Simulation summary

Crystal	Symmetry	Method	net magnetic moment μ [Bohr magnetons per atom]
V<sub>11</sub>Sb<sub>9</sub>O<sub>40</sub>	P-1, #2	r2SCAN+U	0.0
CaCuCrTe3	P21/m	r2SCAN+rVV10	0.0